First-principles data

We ran r2SCAN meta-GGA on the beta-germanium nitride(10-10) surface (remark: may be polar) and found that its surface energy per unit area is 1.8 J m-2.

We ran r²SCAN+rVV10 on ordered Dy5Se5.5S1.5 (space group No. 10) and found that its current spin polarization (I_maj − I_min)/(I_maj + I_min) is 0.00 %, its r.m.s. velocity on the Fermi surface is 5.84 10⁵ m/s, its minimum plasma frequency over all directions is 0.75 eV, its electron mean free path–resistivity product λρ_0 is 69.7 10⁻¹⁶ Ω m², its best-axis resistivity scaling figure of merit ρ_0 × λ is 28.2 10⁻¹⁶ Ω m² and its resistivity × electron MFP, worst axis is 439.8 10⁻¹⁶ Ω m².

We ran r²SCAN+rVV10 on Ga1 Ge2 Sn2 (space group No. 141) and found that its magnetic moment per atom is 0.0 μB/atom.

We ran r2SCAN meta-GGA on ScSbO4 (space group P21212) and found that its r2SCAN-BTE phonon thermal conductivity at 300 K, maximised over all directions is 20.29 W/(m·K).